We ran HISS on the (101̄0) surface plane of MnCoGe (manganese cobalt germanide) (P6₃/mmc) (13.9 Å thick film) (remark: doubtful: it includes the strain energy of another functional's geometry) and found that its specific surface energy is 1.28 J/m2.